Task: estimate the PBE result for the monoclinic BiScLi$_{2}$S$_{4}$ (010) surface in #12 (film thickness 7.6 Å).
Answer: E$_{surf}$ 0.46 J m-2

Task: estimate the PBE result for the ThCr2Si2-type Ni$_{2}$BaAs$_{2}$ (100) surface (film thickness 12.2 Å) (remark: doubtful: it includes the strain energy of another functional's geometry).
Answer: E$_{surf}$ 0.65 J m-2